Simulation summary

Compound & Case & Method & Remark & Energy of a shear domain wall (Frenkel-Kontorova model) [eV/nm] & Energy of a tensile domain wall (Frenkel-Kontorova model) [eV/nm] & Width of a tensile domain wall (Frenkel-Kontorova model) [nm] \\
\hline
bilayer of WSSe (S-W-Se from the bottom) on WSSe (Se-W-S from the bottom) sliding from AbA BcB to AbA CaC stacking & anion sites in capitals, lowest plane first, at a biaxial strain of -4% & optB86b-vdW & not checked against measurements; sensitive to the choice of valence shells & 1.060 & 1.660 & 7.62 \\
a bilayer of H-WSeTe (Te-W-Se from the bottom) on H-WSeTe (Se-W-Te from the bottom) sliding from AbA BcB to AbA CaC stacking & sites lettered from the bottom, anions in capitals & DFT-LDA & not checked against measurements & 1.009 & 1.554 & 5.99 \\
a bilayer of GaSe-type In2SSe (Se-In-In-S from the bottom) on GaSe-type In2SSe (S-In-In-Se from the bottom) sliding from AbbA BccB to AbbA CaaC stacking & sites lettered from the bottom, anions in capitals & rev-vdW-DF2 & not checked against measurements; sensitive to the choice of valence shells & 0.613 & 1.018 & 5.87 \\